DFT results

r2SCAN predicts that the (100) surface of Ge2C (space group I-4m2) (5.2 Å film) has a density of states within about 0.2 eV of the Fermi level of 0.520 states/eV per atom.
LDA predicts that a (010)-oriented surface of CaAg$_2$ZnF$_8$ (space group #12) (10.3 Å slab) has a density of states within about 0.2 eV of the Fermi level of 0.513 states/eV per atom.
r2SCAN+rVV10 gives a (0001)-oriented surface of Fe$_7$Co$_2$ (space group #164) (21.8 Å slab) a density of states within about 0.2 eV of the Fermi level of 0.461 states/eV per atom, a spin polarisation near the Fermi level of -38.26 % and a largest spin moment on one atom of 3.068 μB.
N12 predicts that a (110)-oriented surface of Fe$_4$CoSi (space group #123) (7.9 Å slab) has a density of states within about 0.2 eV of the Fermi level of 0.900 states/eV per atom, a spin polarisation near the Fermi level of -54.10 % and a largest spin moment on one atom of 2.664 μB.
LDA gives the (110) surface of RuPt4Pd (space group P4/mmm) (7.7 Å film) a density of states within about 0.2 eV of the Fermi level of 1.452 states/eV per atom.
LDA gives a (010)-oriented surface of In$_6$Ga$_2$Bi (space group #12) (9.4 Å slab) (remark: doubtful) a density of states within about 0.2 eV of the Fermi level of 0.460 states/eV per atom.
HSE12s+SOC predicts that a (010)-oriented surface of Au$_3$GaSn (space group #11) (6.3 Å slab) (remark: doubtful) has a density of states within about 0.2 eV of the Fermi level of 0.308 states/eV per atom.
HSE06+D3(BJ) gives a 2D sheet of Ti$_2$VSe$_6$ (space group #12) (1L) a density of states within about 0.2 eV of the Fermi level of 0.145 states/eV per atom, a spin polarisation near the Fermi level of 24.40 % and a largest spin moment on one atom of 1.723 μB.
PBEsol gives a (10$\bar{1}$0) slab of LaPtPdIn (thickness ~8 Å, Lu replacing the outermost La atoms) a density of states within about 0.2 eV of the Fermi level of 0.588 states/eV per atom.
r2SCAN gives the (001) surface of Pd8Zn2As (space group Immm) (13.2 Å film) a density of states within about 0.2 eV of the Fermi level of 0.409 states/eV per atom.
r2SCAN predicts that the (110) surface of Sc2HfGa (space group P4/mmm) (9.0 Å film) has a density of states within about 0.2 eV of the Fermi level of 1.096 states/eV per atom.
r2SCAN predicts that the (10-10) surface of Ti2Ru3Ga (space group P-3m1) (3.7 Å film) (remark: doubtful) has a density of states within about 0.2 eV of the Fermi level of 1.060 states/eV per atom.
PBEsol predicts that a (11$\bar{2}$0)-oriented surface of SrCuGe (space group #194) (8.3 Å slab) has a density of states within about 0.2 eV of the Fermi level of 0.957 states/eV per atom.
PBEsol gives a (101)-oriented surface of Y$_5$PtAu$_4$ (space group #123) (10.4 Å slab) a density of states within about 0.2 eV of the Fermi level of 0.748 states/eV per atom.
PBEsol gives a (10$\bar{1}$0)-oriented surface of Au$_5$Cu (space group #189) (17.0 Å slab) a density of states within about 0.2 eV of the Fermi level of 0.306 states/eV per atom.
PBEsol predicts that a (0001) film of Cr2Mn (about 12 Å thick ({111} on the underlying cubic axes), with V for the outermost Cr) has a density of states within about 0.2 eV of the Fermi level of 1.076 states/eV per atom.